DFT results

formula; space group; functional; remark; mixing enthalpy with respect to R-3c Fe2O3 and R-3c V2O3 [meV atom⁻¹]; Hill-averaged Poisson ratio; polycrystalline longitudinal sound velocity [km/s]; polycrystalline transverse sound velocity [km/s]; Debye characteristic temperature from elastic data [K]
FeV3O6; #146; GGA-PBEsol; doubtful: it relaxed to a cell whose proportions differ from the given one's by over 8%; -37.13; 0.328; 7.681; 3.890; 612.3